adsorbate-free Mo(110), surface Mo atom (bonded to 10 Mo, and to Ti of the adsorbate; 0.1 Å below the adsorbate-free surface's top heavy atom) beside intact adsorbed TiF4, adsorbed at an areal density of 0.89/nm² by r2SCAN+rVV10 -> lower end of the Mo–Mo bond-length range 2.63 Å, largest bond length d(Mo–Mo) 3.24 Å, Mo–Ti(ads) bond length 2.65 Å